Simulation summary

Q: What does transition-state theory on r²SCAN+rVV10 give for the reaction O-H* + Ru(EtCp)2 → O-Ru(EtCp)* + EtCpH (Ru(EtCp)2 = bis(ethylcyclopentadienyl)ruthenium) at a full inhibitor layer of butanethiol (bound by BuSH + OH* → C4H9S* + H2O; 3.3 per nm²) on OH-terminated amorphous HfO2 (6.7 OH nm⁻²) (1.19 nm² supercell, gas pressure 10 Pa) (remark: not checked against measurements; from a constrained structure, not a true saddle; one patch of a glass that a learned potential made; the separated products may be too high; with estimated vibrations)?
A: The log10 of net reaction events per site per second at 150 °C, disregarding competing reactions is -13.1, the log10 of net reaction events per site per second at 250 °C, disregarding competing reactions is -10.9 and the log10 of net reaction events per site per second at 350 °C, disregarding competing reactions is -9.5.

Q: What does transition-state theory on ωB97M-V//r²SCAN+rVV10 give for the reaction [C5HF6O2]* + Mo(CO)6 → [C5HF6O2]Mo(CO)5* + CO at a full inhibitor layer of hexafluoroacetylacetone (enol) (bound by Hhfac + NH2* → C5HO2F6* + NH3; 1.7 per nm²) on NH2/NH-terminated amorphous Si3N4 (4.3 NH2/nm², 4.3 NH/nm²) (1.16 nm² supercell, gas pressure 10 Pa) (remark: not checked against measurements; its edge-sharing tetrahedra may be unusually reactive; one patch of a glass that a learned potential made; the slab has a lower form; with estimated vibrations)?
A: The log10 of net reaction events per site per second at 150 °C, disregarding competing reactions is -14.7, the log10 of net reaction events per site per second at 250 °C, disregarding competing reactions is -11.9 and the log10 of net reaction events per site per second at 350 °C, disregarding competing reactions is -10.1.

Q: What does transition-state theory on r²SCAN+rVV10 give for the reaction Ru(EtCp)2 → C14H17Ru* + H* (by C-H scission; Ru(EtCp)2 = bis(ethylcyclopentadienyl)ruthenium) at a full inhibitor layer of butylphosphonic acid (bound by BuPO3H2 → PC4H10O3* + ½ H2; 5.9 per nm²) on clean molybdenum (110) surface (1.54 nm² supercell, gas pressure 10 Pa) (remark: not checked against measurements; a surface atom is drawn up, over an unknown barrier; an inhibitor lifts off the surface, over an unknown barrier; from a constrained structure, not a true saddle; includes a rearrangement of the surface; its electronic state is in doubt; the final products' energy is unknown; the inhibitors move aside, over an unknown barrier; with estimated vibrations)?
A: The log10 of net reaction events per site per second at 150 °C, disregarding competing reactions is -104.6, the log10 of net reaction events per site per second at 250 °C, disregarding competing reactions is -84.9 and the log10 of net reaction events per site per second at 350 °C, disregarding competing reactions is -71.5.

Q: What does transition-state theory on r²SCAN+rVV10 give for the reaction MoO2Cl2 → MoO2Cl2(Cl)* (in which the surface's Si-Cl bond parts, with what it took from the surface in brackets) on Si(100) (2×1) reconstructed surface with every dimer atom capped by one Cl (1.18 nm² supercell, gas pressure 10 Pa) (remark: this method missed its lab check on sticking probabilities; the product can fall back, so it assumes a further step that takes 1 s)?
A: The log10 of net reaction events per site per second at 150 °C, disregarding competing reactions is -8.9, the log10 of net reaction events per site per second at 250 °C, disregarding competing reactions is -9.9, the log10 of net reaction events per site per second at 350 °C, disregarding competing reactions is -10.5 and the log10 of net reaction events per site per second at 450 °C, disregarding competing reactions is -11.0.

Task: estimate the transition-state theory on rev-vdW-DF2//r²SCAN+rVV10 result for the reaction HfCl4 → HfCl3* + Cl* at a full inhibitor layer of N,N-dimethylaniline (bound by PhNMe2 → C8H10N* + ½ H2; 2.0 per nm²), less one molecule per cell, on clean tungsten (110) surface (1.48 nm² supercell, gas pressure 10 Pa) (remark: not checked against measurements; from a constrained structure, not a true saddle; the product can fall back, so it assumes a further step that takes 1 s; with estimated vibrations).
Answer: log10 of net reaction events per site per second at 150 °C, disregarding competing reactions -2.9, log10 of net reaction events per site per second at 250 °C, disregarding competing reactions -2.3 and log10 of net reaction events per site per second at 350 °C, disregarding competing reactions -1.8

Task: estimate the transition-state theory on rev-vdW-DF2//r²SCAN+rVV10 result for the reaction [C2H3O2]* + Mo(NMe2)4 → NMe2* + [C2H3O2]Mo(NMe2)3* (Mo(NMe2)4 = tetrakis(dimethylamido)molybdenum) at a full inhibitor layer of acetic acid (bound by AcOH → C2H3O2* + ½ H2; 5.6 per nm²) on TiN (100), bare (1.78 nm² supercell, gas pressure 10 Pa) (remark: not checked against measurements; from a constrained structure, not a true saddle; its electronic state is in doubt; the final products' energy is unknown; with estimated vibrations).
Answer: log10 of net reaction events per site per second at 150 °C, disregarding competing reactions -47.7, log10 of net reaction events per site per second at 250 °C, disregarding competing reactions -39.9 and log10 of net reaction events per site per second at 350 °C, disregarding competing reactions -34.5

Task: estimate the transition-state theory on rev-vdW-DF2//r²SCAN+rVV10 result for the reaction HfCp(NMe2)3 → Hf(C5H5)(NMe2)2* + NMe2* (HfCp(NMe2)3 = (cyclopentadienyl)tris(dimethylamido)hafnium) at a full inhibitor layer of 1,2,4-triazole (bound by triazole → C2H3N3*; 3.8 per nm²), less one molecule per cell, on bare Ru(0001) (1.57 nm² cell, gas at 10 Pa) (remark: not checked against measurements; an unconfirmed saddle; the product can fall back, so it assumes a further step that takes 1 s; with estimated vibrations).
Answer: log10 of net reaction events per site per second at 150 °C, disregarding competing reactions -10.8, log10 of net reaction events per site per second at 250 °C, disregarding competing reactions -12.7 and log10 of net reaction events per site per second at 350 °C, disregarding competing reactions -13.9

Q: What does transition-state theory on r²SCAN+rVV10 give for the reaction C5H9O2* + H2O → tBuCOOH + OH* at a full inhibitor layer of pivalic acid (bound by tBuCOOH + OH* → C5H9O2* + H2O; 2.8 per nm²) on OH-terminated amorphous SiO2 (4.1 OH nm⁻²) (1.45 nm² supercell, gas pressure 10 Pa) (remark: this method missed its lab check on layers' densities and losses; a higher saddle may lie on the way; one patch of a glass that a learned potential made; the loss may only thin the layer; the slab has a lower form)?
A: The log10 of net reaction events per site per second at 150 °C, disregarding competing reactions is -2.9, the log10 of net reaction events per site per second at 250 °C, disregarding competing reactions is -2.3, the log10 of net reaction events per site per second at 350 °C, disregarding competing reactions is -1.9 and the log10 of net reaction events per site per second at 450 °C, disregarding competing reactions is -1.5.

Task: estimate the transition-state theory on rev-vdW-DF2//r²SCAN+rVV10 result for the reaction C4H9S* + H2 → BuSH + H* at a full inhibitor layer of butanethiol (bound by BuSH + OH* → C4H9S* + H2O; 3.0 per nm²) on hydroxylated monoclinic ZrO2(-111) facet bearing 4.5 bridging OH groups per square nanometer (1.33 nm² supercell, gas pressure 10 Pa) (remark: r2SCAN+rVV10 missed its lab check on layers' densities and losses; a higher saddle may lie on the way; the loss may only thin the layer; the reference surface relaxed to a lower form; the surface rearranged as it relaxed).
Answer: log10 of net reaction events per site per second at 150 °C, disregarding competing reactions -13.5, log10 of net reaction events per site per second at 250 °C, disregarding competing reactions -9.4, log10 of net reaction events per site per second at 350 °C, disregarding competing reactions -6.6 and log10 of net reaction events per site per second at 450 °C, disregarding competing reactions -4.6

Q: What does transition-state theory on r²SCAN+rVV10 give for the reaction Mo(NtBu)2(NMe2)2 → Mo(NtBu)2(NMe2)* + NMe2* (Mo(NtBu)2(NMe2)2 = bis(tert-butylimido)bis(dimethylamido)molybdenum) on OH-terminated amorphous TiO2 (4.1 OH nm⁻²) (1.46 nm² supercell, gas pressure 10 Pa) (remark: this method missed its lab check on sticking probabilities; a higher saddle may lie on the way; a lower path may exist; one patch of a glass that a learned potential made; the product can fall back, so it assumes a further step that takes 1 s; the saddle covers only part of the step; the saddle may be that of another motion; with estimated vibrations)?
A: The log10 of net reaction events per site per second at 150 °C, disregarding competing reactions is -3.1, the log10 of net reaction events per site per second at 250 °C, disregarding competing reactions is -6.1, the log10 of net reaction events per site per second at 350 °C, disregarding competing reactions is -8.2 and the log10 of net reaction events per site per second at 450 °C, disregarding competing reactions is -9.7.

Task: estimate the transition-state theory on rev-vdW-DF2//r²SCAN+rVV10 result for the reaction OH* + EtSH → SEt* + H2O (EtSH = ethanethiol) on amorphous Al2O3 with 7.2 OH per nm² (1.11 nm² cell, gas at 10 Pa) (remark: this method missed its lab check on sticking probabilities; an unconfirmed saddle; one patch of a glass that a learned potential made; other bonds change too; the slab has a lower form; with estimated vibrations).
Answer: log10 of net reaction events per site per second at 150 °C, disregarding competing reactions -8.9, log10 of net reaction events per site per second at 250 °C, disregarding competing reactions -6.6, log10 of net reaction events per site per second at 350 °C, disregarding competing reactions -5.0 and log10 of net reaction events per site per second at 450 °C, disregarding competing reactions -3.9

Task: estimate the transition-state theory on optB88-vdW//r²SCAN+rVV10 result for the reaction Ru(EtCp)2 → Ru(EtCp)* + EtCp* (Ru(EtCp)2 = bis(ethylcyclopentadienyl)ruthenium) at a full inhibitor layer of 3-hexyne (bound by hexyne → C6H9* + ½ H2; 3.4 per nm²) on clean cobalt (0001) surface (1.47 nm² supercell, gas pressure 10 Pa) (remark: not checked against measurements; a surface atom is drawn up, over an unknown barrier; from a constrained structure, not a true saddle; the final products' energy is unknown; with estimated vibrations).
Answer: log10 of net reaction events per site per second at 150 °C, disregarding competing reactions -58.6, log10 of net reaction events per site per second at 250 °C, disregarding competing reactions -47.6 and log10 of net reaction events per site per second at 350 °C, disregarding competing reactions -40.2

Q: What does transition-state theory on r²SCAN+rVV10 give for the reaction MoO2Cl2 → MoO2Cl* + Cl* at a full inhibitor layer of ethanol (bound by EtOH → C2H5O* + ½ H2; 4.7 per nm²), less one molecule per cell, on clean copper (111) surface (1.48 nm² supercell, gas pressure 10 Pa) (remark: not checked against measurements; the inhibitors move aside, over an unknown barrier; the product can fall back, so it assumes a further step that takes 1 s; with estimated vibrations)?
A: The log10 of net reaction events per site per second at 250 °C, disregarding competing reactions is 1.0, the log10 of net reaction events per site per second at 400 °C, disregarding competing reactions is 0.7 and the log10 of net reaction events per site per second at 550 °C, disregarding competing reactions is -1.4.

Q: What does transition-state theory on rev-vdW-DF2//r²SCAN+rVV10 give for the reaction O-H* + MoO2Cl2 → O-MoO2Cl* + HCl at a full inhibitor layer of aniline (bound by aniline + OH* → C6H6N* + H2O; 3.9 per nm²), less one molecule per cell, on OH-terminated amorphous Ta2O5 (4.7 OH nm⁻²) (1.27 nm² supercell, gas pressure 10 Pa) (remark: not checked against measurements; one patch of a glass that a learned potential made; the slab has a lower form; with estimated vibrations)?
A: The log10 of net reaction events per site per second at 250 °C, disregarding competing reactions is -2.0, the log10 of net reaction events per site per second at 400 °C, disregarding competing reactions is -1.7 and the log10 of net reaction events per site per second at 550 °C, disregarding competing reactions is -1.4.

Q: What does transition-state theory on r²SCAN+rVV10 give for the reaction O-H* + Ru(tmm)(CO)3 → O-Ru(CO)3(tmm·H)* (Ru(tmm)(CO)3 = tricarbonyl(trimethylenemethane)ruthenium) at a full inhibitor layer of aniline (bound by aniline + OH* → C6H6N* + H2O; 4.2 per nm²), less one molecule per cell, on Cu2O(100) with a bridging OH density of 5.6 nm⁻², as a model of the native oxide on Cu (1.43 nm² supercell, gas pressure 10 Pa) (remark: not checked against measurements; from a constrained structure, not a true saddle; the product can fall back, so it assumes a further step that takes 1 s; with estimated vibrations)?
A: The log10 of net reaction events per site per second at 150 °C, disregarding competing reactions is -18.3, the log10 of net reaction events per site per second at 250 °C, disregarding competing reactions is -17.5 and the log10 of net reaction events per site per second at 350 °C, disregarding competing reactions is -16.9.